Relaxed structures from a DFT study of an α-In2Se3-type monolayer of Ga2Se3

They can include metastable forms, forms that only their symmetry keeps from distorting, and reference structures, such as a clean host or a free molecule. Many lattices were held, and may come from another functional.

A free-standing sheet (2 Ga and 3 Se atoms), relaxed in r2SCAN+rVV10 with the lattice free:
5
Lattice="3.2865 -1.8975 0 3.3008 1.9222 0 0 0 21" pbc="T T F"
Se 2.594 -1.203 7.294
Ga 1.469 0.72 8.427
Se 2.478 0.356 10.5
Ga 4.944 -0.85 12.573
Se 3.886 1.035 13.706

A free-standing sheet (2 Ga and 3 Se atoms), relaxed in r2SCAN with the lattice free:
5
Lattice="3.3059 -1.9086 0 3.3186 1.9307 0 0 0 21" pbc="T T F"
Se 2.623 -1.196 7.29
Ga 1.49 0.736 8.415
Se 2.474 0.367 10.5
Ga 4.968 -0.875 12.585
Se 3.902 1.019 13.71

A free-standing sheet (2 Ga and 3 Se atoms), relaxed in r2SCAN:
5
Lattice="3.285 -1.8966 0 3.285 1.8966 0 0 0 21" pbc="T T F"
Se 2.609 -1.181 7.275
Ga 1.478 0.73 8.417
Se 2.457 0.351 10.5
Ga 4.925 -0.887 12.583
Se 3.86 0.986 13.725

A free-standing sheet (2 Ga and 3 Se atoms), relaxed in PBEsol with the lattice free:
5
Lattice="3.2695 -1.8876 0 3.2897 1.9227 0 0 0 21" pbc="T T F"
Se 2.54 -1.239 7.31
Ga 1.422 0.678 8.459
Se 2.518 0.33 10.5
Ga 4.938 -0.782 12.541
Se 3.888 1.096 13.69

A free-standing sheet (2 Ga and 3 Se atoms), relaxed in LDA with the lattice free:
5
Lattice="3.2346 -1.8675 0 3.2568 1.9059 0 0 0 21" pbc="T T F"
Se 2.496 -1.245 7.339
Ga 1.393 0.652 8.481
Se 2.504 0.321 10.5
Ga 4.897 -0.75 12.519
Se 3.857 1.111 13.661

A free-standing sheet (4 Ga and 6 Se atoms), loosely relaxed in r2SCAN+rVV10:
10
Lattice="3.2702 -1.8881 0 6.5405 3.7761 0 0 0 21" pbc="T T F"
Se 9.373 2.137 7.034
Ga 1.865 0.46 7.357
Se 6.272 0.555 7.715
Ga 6.154 0.398 10.034
Se 1.781 0.366 10.786
Se 5.225 2.564 10.789
Ga 1.854 0.497 13.081
Ga 5.134 2.403 13.141
Se 6.212 0.494 14.225
Se 2.949 -1.381 14.266

A free-standing sheet (2 Ga and 3 Se atoms), loosely relaxed in r2SCAN+rVV10:
5
Lattice="3.2702 -1.8881 0 3.2702 1.8881 0 0 0 21" pbc="T T F"
Se 2.537 -0.993 7.281
Ga 4.726 -1.027 8.429
Se 4.539 0.03 10.499
Ga 4.346 -1.023 12.57
Se 3.265 0.9 13.718
